Calculated properties

formula  symmetry  case  functional  remark  result
ordered Hf₀.₅Zr₀.₅I₂Cl  #5  -  LDA  doubtful  density of states within about 0.2 eV of the Fermi level 0.484 states/eV per atom
FeRhAu  #129  -  rMS-RPBEl  -  density of states within about 0.2 eV of the Fermi level 0.898 states/eV per atom; spin polarisation near the Fermi level -17.34 %; largest spin moment on one atom 3.011 μB
LuNiSi  #109  -  r2SCAN  -  density of states within about 0.2 eV of the Fermi level 0.578 states/eV per atom; shear modulus (Hill average) 56.74 GPa; Young's modulus (Hill average) 147.7 GPa; elastic constant C11 190.3 GPa; elastic constant C12 68.51 GPa; elastic constant C13 97.61 GPa
CaIn  #221  at the lattice parameters of CaLi  HSE12s+SOC  -  density of states within about 0.2 eV of the Fermi level 0.441 states/eV per atom; mean Fermi velocity 10.43 10⁵ m/s; shear modulus (Hill average) 16.42 GPa; Young's modulus (Hill average) 38.35 GPa; elastic constant C11 32.16 GPa; elastic constant C12 12.76 GPa
YAgGa  C2/m  -  AM05  -  density of states within about 0.2 eV of the Fermi level 0.511 states/eV per atom
Pt3In  I4/mmm  -  WC  -  density of states within about 0.2 eV of the Fermi level 0.902 states/eV per atom; mean Fermi velocity 3.334 10⁵ m/s
InB₄NP₄  #160  at the lattice parameters of GaB₄NP₄  GFN1-xTB (tight binding)  -  density of states within about 0.2 eV of the Fermi level 0.311 states/eV per atom
Ti₆ZnGa  #200  -  LDA (VWN)  -  density of states within about 0.2 eV of the Fermi level 0.840 states/eV per atom
Sc4Pd3Zn  P4/mmm  -  LDA  doubtful  density of states within about 0.2 eV of the Fermi level 0.703 states/eV per atom
V2MoAl  P42/mmc  -  PBEsol  -  density of states within about 0.2 eV of the Fermi level 1.412 states/eV per atom
SrRhIrGe₂  #119  -  LAK  -  density of states within about 0.2 eV of the Fermi level 0.248 states/eV per atom
TiNi₂Si₃  #160  -  r2SCAN  -  density of states within about 0.2 eV of the Fermi level 0.231 states/eV per atom
MnCu₅Sb  #123  -  OFR2  -  density of states within about 0.2 eV of the Fermi level 0.422 states/eV per atom; spin polarisation near the Fermi level -18.22 %; largest spin moment on one atom 3.736 μB
Sr4CaZn  P4/mmm  -3.6% biaxial strain in the (001) plane  WC  -  density of states within about 0.2 eV of the Fermi level 1.112 states/eV per atom
SnGe4C  Cm  -1.5% uniaxial strain along [001]  MS0  -  density of states within about 0.2 eV of the Fermi level 0.091 states/eV per atom
ordered Zn₄Al₀.₅Ga₀.₅  #12  biaxially strained by -1% in the (001) plane  HSE06  doubtful: it relaxed to a cell whose proportions differ from the given one's by over 8%  density of states within about 0.2 eV of the Fermi level 0.247 states/eV per atom; energy relative to the unstrained cell 1.372 meV/atom; mean in-plane stress, positive in tension -1.398 GPa
Sr₄Au₃Sb  #139  -  PBEsol  -  density of states within about 0.2 eV of the Fermi level 0.550 states/eV per atom
LaLi₃Al₂  #191  -  HSE06  doubtful: the cells may differ in a second way, such as a distortion that only some of them made, so their differences needn't come from the stated change  density of states within about 0.2 eV of the Fermi level 0.507 states/eV per atom
ZrNbPt₂Pd₄  #123  -  TPSS  -  density of states within about 0.2 eV of the Fermi level 0.912 states/eV per atom
MoCo₂Ni  #123  -  PBEsol  doubtful: the average over energy may be far from the value at the Fermi level itself, and can even change the other way  density of states within about 0.2 eV of the Fermi level 0.832 states/eV per atom
W₂CoNiAl₄  #99  -  rVV10  -  density of states within about 0.2 eV of the Fermi level 0.549 states/eV per atom
Ta₅Nb₄  #139  uniaxially strained by -1.5% along [001]  r2SCAN  -  density of states within about 0.2 eV of the Fermi level 1.335 states/eV per atom; energy relative to the unstrained cell 2.083 meV/atom; uniaxial stress, positive in tension -2.257 GPa
Hf₅Pb  #65  -  HSE06  -  density of states within about 0.2 eV of the Fermi level 0.543 states/eV per atom
Sr₂Pd₃ZnGa₄  #115  -  MVS  -  density of states within about 0.2 eV of the Fermi level 0.503 states/eV per atom
Sr₂Au₃AlPb₄  #115  at the lattice parameters of Sr₂Au₃AlGe₄  rSCAN  -  density of states within about 0.2 eV of the Fermi level 0.313 states/eV per atom
Ba2MoAgO6  C2/m  -  optB88-vdW  -  density of states within about 0.2 eV of the Fermi level 0.371 states/eV per atom
CaTiIrAl  P4/nmm  -  WC  doubtful: the average over energy may be far from the value at the Fermi level itself, and can even change the other way  density of states within about 0.2 eV of the Fermi level 0.312 states/eV per atom
ordered RhPdSb₀.₅As₀.₅  #99  -  HSE06  -  density of states within about 0.2 eV of the Fermi level 0.123 states/eV per atom
Ti₆AgIn  #200  at 1.5 GPa  TM  doubtful: the average over energy may be far from the value at the Fermi level itself, and can even change the other way  density of states within about 0.2 eV of the Fermi level 1.067 states/eV per atom
AlTe (aluminium monotelluride)  #225  -  r2SCAN  -  density of states within about 0.2 eV of the Fermi level 0.426 states/eV per atom; mean Fermi velocity 10.12 10⁵ m/s
Hf₂FeIr₃  #65  -  PBEsol+SOC  -  density of states within about 0.2 eV of the Fermi level 0.828 states/eV per atom; largest spin moment on one atom 2.435 μB; largest orbital moment on one atom, in size 0.074 μB
Au₂AgZn  #123  -  PBEsol  -  density of states within about 0.2 eV of the Fermi level 0.282 states/eV per atom; mean Fermi velocity 9.910 10⁵ m/s